Compound & Symmetry & Method & Spacing between the uppermost valence band and the next one of like spin [eV] \\
\hline
InV(PO4)2 & C2/m & r2SCAN+U & 0.48 \\